Ba₂Pd₄AuBi₃ [P-4m2] / r²SCAN+rVV10 / electrons per atom (filled shells, Bi 6s) 1.8 / band centre from the Fermi level (filled shells, Bi 6s) -11.20 eV / electrons per atom (filled shells, Bi 6p) 3.7 / band centre from the Fermi level (filled shells, Bi 6p) -2.86 eV
Y3IrPt2In2Sn [Amm2] / r²SCAN / states at the Fermi level 0.69 per eV per atom
Co2Al3 [I4/mmm] / r²SCAN / absorption of a small sphere in water (400 to 700 nm) 11 μm²/μm³ / absorption of a small sphere in water (700 to 1350 nm) 6.0 μm²/μm³
MgCdGa₄S₈ [P-4] / r²SCAN shifted to the HSE06 gap / onset of direct absorption at 1 per μm 3.60 eV / calculated onset above band gap 0.05 eV / onset of direct absorption at 10 per μm 4.35 eV / direct absorption at 589 nm 0.00 per μm / efficiency of an ideal solar cell 0.5 μm thick by direct absorption 0.9 %
Gd(NO₃)(OH)₂ [P2₁] / r²SCAN+rVV10 / mean spins with what they induce (Gd) 7 μB
Pt₆AuSn [P4/mmm] / r²SCAN / absorption of a small sphere in water (400 to 700 nm) 14 μm²/μm³ / absorption of a small sphere in water (700 to 1350 nm) 4.2 μm²/μm³
LaCeCu₂O₂Te₂ [P4mm] / r²SCAN / mean Bader basin volume (La) 19.9 Å³ / mean Bader basin volume (Ce) 19.4 Å³ / mean Bader basin volume (Cu) 14.7 Å³ / mean Bader basin volume (O) 13.4 Å³ / mean Bader basin volume (Te) 33.0 Å³
CsErSiS₄ [P2₁2₁2₁] / r²SCAN+rVV10 / distance to the next valence band 0.00 eV
BaSnF₄ [R-3m], tin-119 Mössbauer spectra / r²SCAN / isomer shift against CaSnO3 or SnO2 (Sn) 4.66 mm/s / quadrupole splitting (Sn) 0.05 mm/s / field gradient Vzz (Sn) -0.56 ×10²¹ V/m² / field gradient's asymmetry (Sn) 0.00
Y₂N [P-3m1] / r²SCAN+rVV10 / permittivity at 633 nm (ε1) 0.17 / permittivity at 633 nm (ε2) 4.4
Y₄Ni₂GaGe₄ [C2/m] / r²SCAN / shear modulus 59.7 GPa / Young's modulus 148 GPa / Poisson ratio 0.24 / density 6.50 g/cm³ / hydrostatic bulk modulus 95.3 GPa / universal anisotropy index 0.32
NaIn₂UCl₆ [R3] / r²SCAN+U / volume 31.4 Å³/atom